DFT results

| Crystal | Method | Theoretical smallest direct gap [eV] |
|---|---|---|
| beta-dipotassium chromate | r²SCAN0 | 5.73 |